r2SCAN+D3(BJ) predicts that HfZr2Se3TeS2 (Cm) has an energy of mixing from HfZr2Se3Te3 and HfZr2Se3S3 in the Cm structure of 5.232 meV/atom.